First-principles data

## WSTe (space group Pm), sheet, 2 layers
WC results
remark: doubtful
harmonic average of the effective mass of holes over crystal directions: 1.344 m0

## ZrVCu2Ge4 (space group P4mm)
vdW-DF3-opt1 results
average DOS within approximately ±0.4 eV of the Fermi level: 0.360 states/eV per atom

## NpAl4 (space group Imma), (100) surface, 4.4 Å film
r2SCAN results
remark: not the ground state; doubtful: the result may have an error that comes from the set-up or the analysis
max. atomic spin moment ms: 3.792 μ_B

## FeSb2O6, (100) film, about 9 Å thick
PBEsol results
average DOS within approximately ±0.2 eV of the Fermi level: 0.255 states/eV per atom
spin polarization near the Fermi level: -57.24 %
max. atomic spin moment ms: 3.531 μ_B

## AlB2-type vanadium diboride (10-11) (space group #191), t_film = 7.8 Å
HSE06 results
average DOS within approximately ±0.2 eV of the Fermi level: 0.176 states/eV per atom

## RhPt3Al4 (space group R3), neutral Rh vacancy, 32-atom cell, from the pure elements
PBEsol results
defect formation enthalpy ΔHf: 1.7 eV

## Ir4MgCd2Si (space group Amm2)
r2SCAN-L results
remark: doubtful: it includes the strain energy of another functional's geometry
formation energy: -0.1 eV per atom

## Co3NiSi4Ti2 (space group #21)
r2SCAN+rVV10 results
average DOS within approximately ±0.4 eV of the Fermi level: 0.600 states/eV per atom

## NbCrN (space group P4/nmm), (101) surface, 11.1 Å film
HSE06 results
calculated bandgap: 0.0 eV

## BiCaCu (10-10) (space group #189), t_film = 18.6 Å
r2SCAN+D3(BJ)-ATM results
average DOS within approximately ±0.2 eV of the Fermi level: 0.027 states/eV per atom

## NbSiY (100) (space group #129), t_film = 5.9 Å
SOGGA results
average DOS within approximately ±0.2 eV of the Fermi level: 1.200 states/eV per atom

## Cu4Rh3 (space group #139)
r2SCAN+SOC results
average DOS within approximately ±0.2 eV of the Fermi level: 0.928 states/eV per atom

## IrNiO4, (010) film, about 12 Å thick ({110} on the underlying tetragonal axes), with S for the outermost O
PBEsol results
mean NN distance: 1.924 Å
thickness t measured between outermost atomic centres: 12.95 Å
nearest-neighbor distance between a substituted site and the rest of the film: 2.247 Å

## C7Hf2Zr5 (space group #166), neutral Hf-site vacancy, 42 atoms per supercell
mBEEF results
average DOS within approximately ±0.4 eV of the Fermi level: 0.256 states/eV per atom

## PtS3TeZr (space group #156)
r2SCAN results
calculated widest gap in the density of states around EF: 0.268 eV
calculated HOMO-LUMO gap: 0.268 eV

## Ta2O5 (space group Cmmm), neutral O vacancy (site 2 of 3), 28-atom cell, Ta-rich
PET-OMAD-S (machine-learned potential) results
defect formation enthalpy ΔHf: 2.1 eV

## Fe2SSe (space group #99)
r2SCAN+D3(BJ) results
a-axis lattice constant: 3.603 Å
lattice constant c: 5.198 Å
crystal density: 5.483 g/cc
mean NN distance: 2.172 Å
average distance from Se to its 4 nearest neighbors: 2.285 Å

## Pb4S5Sn (space group #12), neutral Sn-on-Pb antisite defect (site 1 of 2), 30 atoms per supercell, pure elements as reference
SCAN+rVV10 results
remark: doubtful: it includes the strain energy of another functional's geometry
defect formation enthalpy ΔHf: 0.5 eV

## Ni2Si (space group P-62m), (10-10) surface, 11.1 Å film
r2SCAN results
average DOS within approximately ±0.2 eV of the Fermi level: 0.521 states/eV per atom

## Ag2GeHgSTe3 (space group #8), P at the S position, 1/4 substitution
r2SCAN results
substitution energy: 1.1 eV

## Ga2Ir2MgSc, (11-20) thin film, t ≈ 9 Å, outermost Ga atoms replaced with Al
PBEsol results
E_vac − EF: 4.5 eV

## Co5TaV2 (space group #139)
MACE-MPA-0 (machine-learned potential) results
elastic stiffness coefficient c44: 99.35 GPa
Poisson's ratio (Voigt–Reuss–Hill average): 0.333
polycrystalline P-wave velocity: 5.338 km/s
vt (polycrystal): 2.670 km/s
Debye temperature from elastic constants: 389.7 K

## CoNi4Pt3 (space group #123)
r2SCAN+rVV10 results
average DOS within approximately ±0.4 eV of the Fermi level: 1.059 states/eV per atom
spin polarization near the Fermi level: -63.79 %
max. atomic spin moment ms: 2.078 μ_B

## Rh3Ni (space group Pmmm), (110) surface, 10.8 Å film
HSE06 results
average DOS within approximately ±0.2 eV of the Fermi level: 1.035 states/eV per atom